With r2SCAN+rVV10, we obtain for the reaction O-SiMe(OMe)2* + H2O → O-SiMe(OH)(OMe)* + MeOH (co-reactant's ligand exchange; following O-H* + SiMe(OMe)3 → O-SiMe(OMe)2* + MeOH; the grafted Si is bonded to one O of the surface) on amorphous SiO2 with 4.1 OH/nm² (A = 1.45 nm² per surface cell) (remark: one patch of a glass that a learned potential made) a Bader charge of the reacting Si atom at the transition state of 3.25 e.